Compound & System & Method & Remark & Quadrupole coupling C_Q of ¹⁷O [MHz] & Field-gradient asymmetry η \\
\hline
InGaZnO$_{4}$ (amorphous, quench rate = 270 K/ps) & O atom (bonded to 1 In and 2 Ga; 3.05 Å from the defect) at an O vacancy holding one H (charge +1; as H on metal; the missing O was bonded to 1 In, 1 Ga and 2 Zn; nearest metals Zn at 1.6 Å, In at 2.2 Å, Zn at 2.6 Å, Ga at 3.1 Å and In at 3.4 Å) & r2SCAN & such values missed their lab check; a learned potential made the glass; includes a lasting rearrangement of the glass & 4.89 & 0.28 \\